Simulation summary

Calculations on cubic Sc2GeSe4 in #227 with r2SCAN+rVV10 yield a volume of 25.5 Å^3/atom.